First-principles data

crystal	symmetry	system	functional	remark	surface energy γ [J/m^2]
Pt6Cu5Al	Cmmm	(010) surface plane, 11.7 Å thick	DFT-PBEsol	-	2.1
Ni3C	P6322	(11-20) surface plane, 9.0 Å thick	DFT-HSE06	doubtful: it includes the strain energy of another functional's geometry	2.3